TaClF8 (Pcca) | r2SCAN+rVV10 | shortest Cl–F distance: 1.60 Å | shortest Ta–F distance: 1.86 Å
aluminum nitride (P4_2/mnm) | DFT-r2SCAN | vibrational Helmholtz free energy at 50 K: 99 meV per atom | vibrational Helmholtz free energy at 100 K: 98 meV per atom | vibrational Helmholtz free energy at 200 K: 95 meV per atom | vibrational Helmholtz free energy at 298 K: 87 meV per atom | vibrational Helmholtz free energy at 600 K: 34 meV per atom | vibrational Helmholtz free energy at 1000 K: -88 meV per atom